Relaxed structures from a DFT study of S at the coincidence interface of Mo(110) with N-terminated WC-type TaN(0001)

They can include metastable forms and reference structures, such as a clean host or a free molecule. Learned potentials proposed many of the starting structures, and made any amorphous part.

A periodic cell (Mo88N56STa42), relaxed in r2SCAN with the first 43 atoms held:
187
Lattice="0 7.7175 0 -13.6428 0 0 0.6107 1.8029 22.695" pbc="T T T"
Ta -2.503 2.002 19.205
Ta -5.38 2.527 19.199
Ta -0.578 4.255 19.222
Ta -3.467 4.739 19.202
Ta -6.343 5.292 19.223
Ta -1.54 6.986 19.209
Ta -4.421 7.488 19.194
Ta -7.311 8.058 19.226
Ta 0.396 9.234 19.241
Ta -8.296 3.112 19.259
Ta -11.268 3.704 19.316
Ta -9.288 5.874 19.284
Ta -12.262 6.477 19.276
Ta -10.272 8.638 19.3
N -6.949 1.996 20.497
N -7.91 4.771 20.52
N -5.987 6.945 20.514
N -8.869 7.511 20.513
N -9.873 2.564 20.58
N -13.005 3.226 20.629
N -2.207 3.646 20.614
N -5.044 4.138 20.58
N -0.305 5.943 20.621
N -3.147 6.373 20.606
N -12.034 8.201 20.637
N -1.248 8.647 20.626
N -4.09 9.1 20.596
N -10.993 5.407 20.696
Mo -2.553 1.939 22.058
Mo -5.4 2.187 22.071
Mo -0.736 4.326 22.074
Mo -3.5 4.634 22.053
Mo -12.505 6.724 22.143
Mo -1.613 6.983 22.061
Mo -4.436 7.294 22.051
Mo 0.211 9.377 22.099
Mo -10.798 1.793 22.237
Mo -8.129 2.03 22.219
Mo -9.119 4.539 22.16
Mo -6.352 4.677 22.176
Mo -9.86 7.12 22.222
Mo -7.203 7.239 22.205
Mo -11.783 4.179 22.285
Mo -2.383 1.43 1.632
Mo -7.859 1.505 1.622
Mo -5.097 1.507 1.608
Mo -3.279 4.037 1.61
Mo -6.012 4.083 1.602
Mo -1.468 6.535 1.638
Mo -4.189 6.634 1.603
Mo -6.921 6.655 1.621
Mo -0.565 3.934 1.676
Mo -11.501 3.952 1.747
Mo -8.785 4.049 1.652
Mo -12.424 6.492 1.728
Mo -9.682 6.602 1.734
Mo -13.328 1.34 1.757
Mo -10.594 1.419 1.757
Mo -9.659 2.748 3.925
Mo -6.936 2.804 3.869
Mo -4.218 2.81 3.862
Mo -1.5 2.777 3.911
Mo -13.327 5.322 3.937
Mo -10.576 5.313 3.933
Mo -7.838 5.354 3.89
Mo -5.118 5.386 3.862
Mo -2.402 5.357 3.891
Mo -8.746 7.91 3.92
Mo -3.305 7.938 3.875
Mo -0.591 7.906 3.927
Mo -6.027 7.963 3.858
Mo -12.418 2.745 3.957
Mo -11.493 7.883 3.961
Mo -10.597 1.49 6.127
Mo -7.841 1.491 6.105
Mo -5.113 1.527 6.076
Mo -2.402 1.537 6.114
Mo -8.763 4.049 6.122
Mo -11.505 4.059 6.15
Mo -6.029 4.092 6.087
Mo -3.296 4.11 6.103
Mo -9.661 6.62 6.135
Mo -6.93 6.652 6.098
Mo -4.212 6.684 6.089
Mo -1.497 6.673 6.142
Mo -13.329 1.506 6.164
Mo -0.592 4.088 6.156
Mo -12.414 6.634 6.158
Mo -6.91 2.82 8.311
Mo -4.19 2.919 8.314
Mo -7.847 5.295 8.34
Mo -5.053 5.447 8.29
Mo -8.882 7.915 8.3
Mo -5.996 8.005 8.332
Mo -3.29 8.078 8.347
Mo -9.657 2.71 8.363
Mo -12.37 2.752 8.404
Mo -1.475 2.888 8.41
Mo -10.588 5.274 8.371
Mo -13.293 5.367 8.417
Mo -2.382 5.49 8.388
Mo -11.502 7.872 8.371
Mo -0.561 7.99 8.414
S -7.447 7.127 9.956
Mo -10.364 1.054 10.648
Mo -13.152 1.425 10.647
Mo -2.402 1.784 10.613
Mo -5.304 2.425 10.624
Mo -0.466 4.123 10.629
Mo -3.401 4.471 10.631
Mo -1.453 6.807 10.624
Mo -4.255 7.29 10.631
Mo -8.261 3.203 10.657
Mo -11.231 3.751 10.657
Mo -6.19 5.214 10.652
Mo -9.406 5.984 10.679
Mo -12.201 6.448 10.66
N -4.061 1.324 12
N -5.033 4.109 12.038
N -7.046 2.075 12.066
N -9.958 2.615 12.068
N -12.849 3.099 12.078
N -2.104 3.555 12.05
N -8.04 4.781 12.103
N -10.934 5.352 12.086
N -0.173 5.819 12.066
N -3.06 6.293 12.063
N -5.935 6.84 12.12
N -11.905 8.088 12.091
N -1.137 8.543 12.061
N -9.109 7.554 12.152
Ta -7.354 8.058 13.347
Ta -5.41 2.501 13.439
Ta -4.407 7.439 13.448
Ta -13.196 1.439 13.486
Ta -2.465 1.939 13.451
Ta -8.32 3.113 13.468
Ta -11.251 3.67 13.495
Ta -0.515 4.174 13.472
Ta -3.43 4.682 13.457
Ta -6.364 5.288 13.462
Ta -9.313 5.889 13.491
Ta -12.228 6.412 13.497
Ta -1.484 6.913 13.466
Ta -10.292 8.636 13.495
N -4.094 1.411 14.887
N -7.028 1.98 14.881
N -9.955 2.568 14.945
N -12.866 3.103 14.932
N -2.141 3.618 14.899
N -5.071 4.17 14.892
N -8.004 4.759 14.926
N -10.927 5.318 14.948
N -0.197 5.844 14.924
N -3.114 6.369 14.896
N -6.05 6.941 14.882
N -8.981 7.525 14.923
N -11.9 8.07 14.943
N -1.171 8.593 14.909
Ta -2.48 1.982 16.33
Ta -5.403 2.527 16.32
Ta -3.453 4.732 16.328
Ta -6.379 5.292 16.336
Ta -1.504 6.951 16.341
Ta -4.428 7.488 16.32
Ta -7.353 8.055 16.32
Ta -13.198 1.456 16.368
Ta -8.328 3.101 16.362
Ta -11.249 3.667 16.396
Ta -0.529 4.204 16.354
Ta -9.302 5.865 16.38
Ta -12.224 6.422 16.385
Ta -10.276 8.627 16.388
N -4.099 1.428 17.75
N -7.021 1.989 17.761
N -9.955 2.566 17.83
N -12.881 3.137 17.811
N -2.161 3.649 17.766
N -5.072 4.184 17.756
N -7.999 4.756 17.789
N -10.936 5.329 17.842
N -0.214 5.882 17.793
N -3.129 6.393 17.755
N -6.045 6.946 17.753
N -8.976 7.518 17.8
N -11.91 8.095 17.823
N -1.188 8.625 17.776

A periodic cell (Mo88N56STa42), relaxed in r2SCAN with the first 43 atoms held:
187
Lattice="0 7.7175 0 -13.6428 0 0 0.6107 1.8029 22.695" pbc="T T T"
Ta -2.503 2.002 19.205
Ta -5.38 2.527 19.199
Ta -0.578 4.255 19.222
Ta -3.467 4.739 19.202
Ta -6.343 5.292 19.223
Ta -1.54 6.986 19.209
Ta -4.421 7.488 19.194
Ta -7.311 8.058 19.226
Ta 0.396 9.234 19.241
Ta -8.296 3.112 19.259
Ta -11.268 3.704 19.316
Ta -9.288 5.874 19.284
Ta -12.262 6.477 19.276
Ta -10.272 8.638 19.3
N -6.949 1.996 20.497
N -7.91 4.771 20.52
N -5.987 6.945 20.514
N -8.869 7.511 20.513
N -9.873 2.564 20.58
N -13.005 3.226 20.629
N -2.207 3.646 20.614
N -5.044 4.138 20.58
N -0.305 5.943 20.621
N -3.147 6.373 20.606
N -12.034 8.201 20.637
N -1.248 8.647 20.626
N -4.09 9.1 20.596
N -10.993 5.407 20.696
Mo -2.553 1.939 22.058
Mo -5.4 2.187 22.071
Mo -0.736 4.326 22.074
Mo -3.5 4.634 22.053
Mo -12.505 6.724 22.143
Mo -1.613 6.983 22.061
Mo -4.436 7.294 22.051
Mo 0.211 9.377 22.099
Mo -10.798 1.793 22.237
Mo -8.129 2.03 22.219
Mo -9.119 4.539 22.16
Mo -6.352 4.677 22.176
Mo -9.86 7.12 22.222
Mo -7.203 7.239 22.205
Mo -11.783 4.179 22.285
Mo -2.383 1.398 1.635
Mo -7.857 1.474 1.627
Mo -5.099 1.475 1.615
Mo -3.282 4.005 1.619
Mo -6.013 4.05 1.609
Mo -1.469 6.506 1.647
Mo -6.923 6.621 1.631
Mo -4.189 6.602 1.612
Mo -11.503 3.922 1.746
Mo -0.571 3.906 1.69
Mo -8.786 4.018 1.659
Mo -12.426 6.466 1.738
Mo -9.683 6.57 1.735
Mo -13.331 1.311 1.763
Mo -10.599 1.387 1.763
Mo -9.667 2.675 3.936
Mo -6.942 2.721 3.882
Mo -4.219 2.734 3.872
Mo -1.513 2.721 3.922
Mo -10.58 5.248 3.948
Mo -7.839 5.274 3.899
Mo -5.113 5.307 3.881
Mo -2.416 5.296 3.906
Mo -8.754 7.832 3.93
Mo -6.033 7.87 3.864
Mo -3.328 7.874 3.888
Mo -0.612 7.851 3.943
Mo -12.427 2.689 3.97
Mo -13.34 5.264 3.951
Mo -11.501 7.818 3.966
Mo -7.855 1.359 6.123
Mo -5.141 1.406 6.112
Mo -2.376 1.445 6.125
Mo -8.776 3.95 6.134
Mo -6.075 3.97 6.059
Mo -9.679 6.52 6.139
Mo -6.936 6.523 6.109
Mo -4.222 6.575 6.135
Mo -13.324 1.423 6.164
Mo -10.606 1.389 6.159
Mo -11.512 3.972 6.164
Mo -3.338 3.983 6.17
Mo -0.614 4.025 6.179
Mo -12.424 6.558 6.169
Mo -1.516 6.587 6.156
S -4.51 2.712 8.078
Mo -9.685 2.59 8.342
Mo -7.868 5.146 8.323
Mo -5.096 5.137 8.347
Mo -8.791 7.72 8.335
Mo -7.01 2.572 8.361
Mo -12.405 2.696 8.411
Mo -1.468 2.817 8.402
Mo -10.566 5.175 8.381
Mo -13.285 5.318 8.42
Mo -2.38 5.459 8.418
Mo -6.095 7.659 8.382
Mo -11.466 7.79 8.4
Mo -0.573 7.935 8.411
Mo -3.337 8.058 8.35
Mo -5.258 2.601 10.508
Mo -10.274 1.036 10.641
Mo -13.154 1.437 10.64
Mo -2.413 1.807 10.605
Mo -8.324 3.244 10.624
Mo -11.24 3.753 10.643
Mo -0.482 4.122 10.627
Mo -6.364 5.404 10.629
Mo -9.305 6.016 10.639
Mo -12.2 6.459 10.644
Mo -1.423 6.829 10.625
Mo -4.376 7.359 10.622
Mo -7.355 8.178 10.643
Mo -3.363 4.655 10.655
N -4.099 1.417 11.992
N -7.022 2.087 12.013
N -2.117 3.599 12.043
N -5.083 4.214 12.01
N -3.099 6.353 12.031
N -6.08 7.018 12.042
N -1.153 8.583 12.039
N -9.945 2.642 12.065
N -12.846 3.115 12.069
N -8.018 4.85 12.056
N -10.912 5.382 12.069
N -0.172 5.843 12.067
N -8.984 7.613 12.061
N -11.876 8.11 12.071
Ta -2.475 1.98 13.44
Ta -5.401 2.565 13.413
Ta -3.451 4.735 13.447
Ta -6.384 5.339 13.448
Ta -4.428 7.511 13.434
Ta -13.189 1.463 13.472
Ta -8.323 3.157 13.46
Ta -11.242 3.697 13.482
Ta -0.52 4.202 13.464
Ta -9.3 5.916 13.476
Ta -12.216 6.44 13.48
Ta -1.496 6.946 13.455
Ta -7.354 8.114 13.456
Ta -10.272 8.67 13.481
N -4.104 1.452 14.871
N -7.025 2.03 14.895
N -9.95 2.592 14.93
N -12.864 3.123 14.921
N -2.148 3.651 14.889
N -5.078 4.21 14.878
N -8.003 4.791 14.914
N -10.922 5.342 14.934
N -0.196 5.87 14.91
N -3.125 6.408 14.881
N -6.053 6.981 14.89
N -8.978 7.552 14.923
N -11.893 8.093 14.929
N -1.173 8.619 14.895
Ta -2.48 2.004 16.322
Ta -5.403 2.556 16.317
Ta -0.529 4.222 16.347
Ta -3.454 4.757 16.32
Ta -6.378 5.317 16.334
Ta -1.505 6.971 16.333
Ta -4.428 7.514 16.316
Ta -7.353 8.08 16.344
Ta -13.198 1.473 16.36
Ta -8.328 3.125 16.361
Ta -11.25 3.684 16.39
Ta -9.304 5.885 16.377
Ta -12.224 6.438 16.376
Ta -10.277 8.645 16.384
N -4.099 1.442 17.745
N -3.13 6.406 17.75
N -7.02 2.007 17.764
N -9.956 2.577 17.825
N -12.882 3.145 17.807
N -2.161 3.66 17.761
N -5.072 4.198 17.752
N -7.999 4.77 17.786
N -10.937 5.339 17.837
N -0.214 5.892 17.788
N -6.042 6.958 17.753
N -8.98 7.529 17.801
N -11.91 8.104 17.818
N -1.188 8.635 17.771

A periodic cell (Mo88N56STa42), relaxed in r2SCAN with the first 43 atoms held:
187
Lattice="0 7.7175 0 -13.6428 0 0 0.6107 1.8029 22.695" pbc="T T T"
Ta -2.503 2.002 19.205
Ta -5.38 2.527 19.199
Ta -0.578 4.255 19.222
Ta -3.467 4.739 19.202
Ta -6.343 5.292 19.223
Ta -1.54 6.986 19.209
Ta -4.421 7.488 19.194
Ta -7.311 8.058 19.226
Ta 0.396 9.234 19.241
Ta -8.296 3.112 19.259
Ta -11.268 3.704 19.316
Ta -9.288 5.874 19.284
Ta -12.262 6.477 19.276
Ta -10.272 8.638 19.3
N -6.949 1.996 20.497
N -7.91 4.771 20.52
N -5.987 6.945 20.514
N -8.869 7.511 20.513
N -9.873 2.564 20.58
N -13.005 3.226 20.629
N -2.207 3.646 20.614
N -5.044 4.138 20.58
N -0.305 5.943 20.621
N -3.147 6.373 20.606
N -12.034 8.201 20.637
N -1.248 8.647 20.626
N -4.09 9.1 20.596
N -10.993 5.407 20.696
Mo -2.553 1.939 22.058
Mo -5.4 2.187 22.071
Mo -0.736 4.326 22.074
Mo -3.5 4.634 22.053
Mo -12.505 6.724 22.143
Mo -1.613 6.983 22.061
Mo -4.436 7.294 22.051
Mo 0.211 9.377 22.099
Mo -10.798 1.793 22.237
Mo -8.129 2.03 22.219
Mo -9.119 4.539 22.16
Mo -6.352 4.677 22.176
Mo -9.86 7.12 22.222
Mo -7.203 7.239 22.205
Mo -11.783 4.179 22.285
Mo -2.373 1.4 1.629
Mo -7.849 1.482 1.624
Mo -5.09 1.481 1.608
Mo -3.272 4.01 1.607
Mo -6.004 4.056 1.614
Mo -1.452 6.503 1.636
Mo -6.916 6.631 1.633
Mo -4.181 6.61 1.597
Mo -11.488 3.925 1.746
Mo -0.553 3.904 1.679
Mo -8.782 4.02 1.652
Mo -12.41 6.466 1.733
Mo -9.669 6.575 1.742
Mo -13.313 1.311 1.754
Mo -10.583 1.387 1.764
Mo -9.639 2.687 3.938
Mo -6.926 2.745 3.871
Mo -4.205 2.736 3.861
Mo -1.484 2.721 3.909
Mo -13.306 5.264 3.936
Mo -7.814 5.306 3.914
Mo -5.109 5.322 3.866
Mo -2.395 5.3 3.884
Mo -8.73 7.844 3.937
Mo -6.015 7.894 3.872
Mo -3.289 7.878 3.858
Mo -0.574 7.851 3.922
Mo -12.397 2.687 3.966
Mo -10.559 5.259 3.952
Mo -11.478 7.825 3.97
Mo -7.808 1.399 6.123
Mo -5.108 1.431 6.07
Mo -2.384 1.452 6.097
Mo -8.748 3.955 6.128
Mo -6.013 3.986 6.074
Mo -3.279 4.015 6.086
Mo -0.573 4.019 6.149
Mo -9.643 6.529 6.143
Mo -4.191 6.605 6.074
Mo -1.469 6.586 6.115
Mo -13.312 1.43 6.169
Mo -10.572 1.391 6.158
Mo -11.486 3.977 6.162
Mo -12.402 6.565 6.172
Mo -6.895 6.553 6.158
Mo -4.188 2.754 8.281
Mo -7.898 5.055 8.327
Mo -5.059 5.208 8.266
Mo -8.768 7.76 8.331
Mo -3.276 7.963 8.284
Mo -9.654 2.59 8.353
Mo -6.933 2.601 8.37
Mo -12.364 2.676 8.412
Mo -1.469 2.818 8.39
Mo -10.561 5.182 8.382
Mo -13.283 5.305 8.413
Mo -2.386 5.407 8.354
Mo -11.448 7.779 8.398
Mo -0.593 7.931 8.405
S -6.425 7.079 8.831
Mo -10.27 1.026 10.637
Mo -13.177 1.423 10.628
Mo -2.441 1.809 10.595
Mo -5.332 2.591 10.629
Mo -8.352 3.237 10.648
Mo -11.251 3.737 10.639
Mo -0.498 4.112 10.617
Mo -3.41 4.619 10.634
Mo -9.332 5.995 10.649
Mo -12.225 6.453 10.634
Mo -1.476 6.798 10.613
Mo -4.408 7.366 10.588
Mo -6.406 5.339 10.666
Mo -7.38 8.189 10.662
N -4.126 1.404 11.997
N -2.143 3.594 12.023
N -3.134 6.372 12.001
N -1.168 8.569 12.039
N -7.073 2.071 12.063
N -9.965 2.634 12.069
N -12.864 3.112 12.062
N -5.121 4.218 12.051
N -8.045 4.836 12.077
N -10.927 5.378 12.063
N -0.196 5.838 12.055
N -6.104 6.994 12.069
N -8.992 7.62 12.056
N -11.892 8.107 12.064
Ta -2.493 1.976 13.434
Ta -5.424 2.559 13.446
Ta -3.469 4.739 13.44
Ta -1.513 6.945 13.447
Ta -4.448 7.506 13.432
Ta -13.207 1.458 13.465
Ta -8.35 3.151 13.479
Ta -11.262 3.694 13.481
Ta -0.538 4.199 13.456
Ta -6.403 5.334 13.469
Ta -9.319 5.913 13.482
Ta -12.233 6.437 13.474
Ta -7.373 8.106 13.47
Ta -10.291 8.665 13.483
N -4.114 1.445 14.877
N -7.043 2.025 14.911
N -9.968 2.588 14.935
N -12.879 3.121 14.917
N -2.163 3.65 14.882
N -5.09 4.209 14.89
N -8.021 4.789 14.924
N -10.938 5.34 14.933
N -0.21 5.868 14.904
N -3.139 6.406 14.878
N -6.065 6.977 14.898
N -8.994 7.549 14.93
N -11.908 8.089 14.925
N -1.187 8.617 14.89
Ta -2.488 2.002 16.321
Ta -5.412 2.553 16.326
Ta -0.539 4.221 16.343
Ta -3.462 4.755 16.32
Ta -6.388 5.315 16.343
Ta -1.514 6.969 16.33
Ta -4.436 7.511 16.317
Ta 0.434 1.471 16.357
Ta -8.34 3.122 16.369
Ta -11.262 3.683 16.39
Ta -9.315 5.883 16.381
Ta -12.235 6.437 16.374
Ta -7.364 8.077 16.351
Ta -10.29 8.643 16.386
N -4.102 1.44 17.746
N -3.134 6.405 17.749
N -7.026 2.006 17.768
N -9.963 2.576 17.827
N -12.888 3.144 17.805
N -2.166 3.659 17.759
N -5.075 4.197 17.755
N -8.006 4.77 17.79
N -10.943 5.337 17.838
N -0.22 5.891 17.786
N -6.046 6.956 17.757
N -8.986 7.528 17.803
N -11.917 8.103 17.817
N -1.194 8.634 17.77

A periodic cell (Mo88N56STa42), relaxed in r2SCAN with the first 43 atoms held:
187
Lattice="0 7.7175 0 -13.6428 0 0 0.6107 1.8029 22.695" pbc="T T T"
Ta -2.503 2.002 19.205
Ta -5.38 2.527 19.199
Ta -0.578 4.255 19.222
Ta -3.467 4.739 19.202
Ta -6.343 5.292 19.223
Ta -1.54 6.986 19.209
Ta -4.421 7.488 19.194
Ta -7.311 8.058 19.226
Ta 0.396 9.234 19.241
Ta -8.296 3.112 19.259
Ta -11.268 3.704 19.316
Ta -9.288 5.874 19.284
Ta -12.262 6.477 19.276
Ta -10.272 8.638 19.3
N -6.949 1.996 20.497
N -7.91 4.771 20.52
N -5.987 6.945 20.514
N -8.869 7.511 20.513
N -9.873 2.564 20.58
N -13.005 3.226 20.629
N -2.207 3.646 20.614
N -5.044 4.138 20.58
N -0.305 5.943 20.621
N -3.147 6.373 20.606
N -12.034 8.201 20.637
N -1.248 8.647 20.626
N -4.09 9.1 20.596
N -10.993 5.407 20.696
Mo -2.553 1.939 22.058
Mo -5.4 2.187 22.071
Mo -0.736 4.326 22.074
Mo -3.5 4.634 22.053
Mo -12.505 6.724 22.143
Mo -1.613 6.983 22.061
Mo -4.436 7.294 22.051
Mo 0.211 9.377 22.099
Mo -10.798 1.793 22.237
Mo -8.129 2.03 22.219
Mo -9.119 4.539 22.16
Mo -6.352 4.677 22.176
Mo -9.86 7.12 22.222
Mo -7.203 7.239 22.205
Mo -11.783 4.179 22.285
Mo -2.371 1.4 1.629
Mo -7.854 1.481 1.62
Mo -5.092 1.482 1.607
Mo -3.27 4.009 1.605
Mo -6.009 4.058 1.6
Mo -1.456 6.505 1.64
Mo -6.919 6.632 1.622
Mo -4.183 6.608 1.596
Mo -11.494 3.926 1.746
Mo -0.554 3.906 1.677
Mo -8.782 4.024 1.655
Mo -12.413 6.467 1.734
Mo -9.678 6.577 1.735
Mo -13.317 1.312 1.756
Mo -10.588 1.391 1.761
Mo -4.21 2.751 3.845
Mo -9.651 2.688 3.929
Mo -6.932 2.741 3.87
Mo -1.494 2.722 3.899
Mo -13.311 5.267 3.938
Mo -10.564 5.255 3.948
Mo -7.832 5.29 3.887
Mo -5.112 5.324 3.854
Mo -2.396 5.302 3.879
Mo -8.743 7.846 3.922
Mo -6.022 7.897 3.857
Mo -3.298 7.881 3.866
Mo -0.579 7.851 3.926
Mo -12.404 2.691 3.966
Mo -11.482 7.824 3.967
Mo -7.825 1.389 6.119
Mo -5.122 1.428 6.064
Mo -2.407 1.462 6.077
Mo -8.747 3.959 6.135
Mo -6.025 3.984 6.062
Mo -3.295 4.022 6.09
Mo -9.652 6.53 6.14
Mo -6.923 6.547 6.087
Mo -4.21 6.583 6.08
Mo -1.487 6.595 6.125
Mo -13.307 1.438 6.16
Mo -10.567 1.394 6.153
Mo -11.485 3.981 6.171
Mo -0.579 4.019 6.152
Mo -12.401 6.564 6.169
Mo -9.628 2.577 8.347
Mo -6.933 2.609 8.344
Mo -4.199 2.777 8.277
Mo -7.831 5.159 8.323
Mo -5.12 5.272 8.301
Mo -8.737 7.726 8.33
Mo -6.036 7.782 8.344
Mo -3.322 7.975 8.311
Mo -0.66 8.002 8.342
Mo -12.36 2.684 8.414
Mo -1.486 2.828 8.385
Mo -10.503 5.143 8.398
Mo -13.272 5.27 8.448
Mo -2.397 5.414 8.363
Mo -11.395 7.773 8.421
S -12.862 6.926 10.009
Mo -10.206 1.109 10.648
Mo -2.425 1.821 10.628
Mo -5.354 2.544 10.634
Mo -0.542 4.015 10.631
Mo -3.42 4.586 10.644
Mo -6.365 5.388 10.645
Mo -9.296 5.991 10.64
Mo -1.541 6.751 10.62
Mo -4.377 7.395 10.634
Mo -13.119 1.478 10.66
Mo -8.33 3.248 10.659
Mo -11.23 3.741 10.652
Mo -7.35 8.191 10.662
N -4.118 1.396 12.012
N -2.16 3.578 12.049
N -5.115 4.2 12.035
N -3.135 6.331 12.026
N -7.059 2.077 12.067
N -9.926 2.661 12.094
N -12.858 3.122 12.063
N -8.016 4.845 12.073
N -10.867 5.34 12.104
N -0.31 5.793 12.141
N -6.094 7.005 12.055
N -8.986 7.622 12.054
N -11.839 8.219 12.148
N -1.176 8.587 12.088
Ta -12.223 6.439 13.372
Ta -13.186 1.466 13.477
Ta -2.491 1.966 13.456
Ta -5.417 2.554 13.456
Ta -8.329 3.157 13.489
Ta -11.241 3.717 13.485
Ta -0.546 4.198 13.474
Ta -3.475 4.725 13.458
Ta -6.393 5.335 13.467
Ta -9.314 5.909 13.477
Ta -1.515 6.93 13.457
Ta -4.446 7.497 13.453
Ta -7.367 8.107 13.475
Ta -10.277 8.681 13.489
N -4.113 1.442 14.891
N -7.034 2.024 14.917
N -9.956 2.598 14.945
N -12.872 3.125 14.932
N -2.164 3.645 14.9
N -5.091 4.206 14.898
N -8.012 4.792 14.929
N -10.933 5.352 14.92
N -0.206 5.869 14.902
N -3.14 6.4 14.892
N -6.064 6.975 14.905
N -8.985 7.552 14.937
N -11.899 8.091 14.921
N -1.181 8.615 14.905
Ta -2.484 2 16.331
Ta -5.41 2.552 16.332
Ta -0.534 4.222 16.347
Ta -3.46 4.752 16.328
Ta -6.387 5.314 16.345
Ta -1.509 6.968 16.333
Ta -4.434 7.508 16.325
Ta 0.44 1.472 16.358
Ta -8.337 3.125 16.373
Ta -11.259 3.687 16.388
Ta -9.313 5.887 16.378
Ta -12.231 6.439 16.351
Ta -7.362 8.077 16.355
Ta -10.286 8.645 16.385
N -4.101 1.439 17.752
N -7.024 2.006 17.771
N -9.962 2.577 17.83
N -12.885 3.145 17.81
N -2.164 3.658 17.765
N -5.075 4.196 17.759
N -8.005 4.771 17.792
N -10.944 5.342 17.837
N -0.214 5.892 17.786
N -3.132 6.404 17.754
N -6.046 6.956 17.76
N -8.985 7.529 17.806
N -11.915 8.1 17.816
N -1.19 8.633 17.775
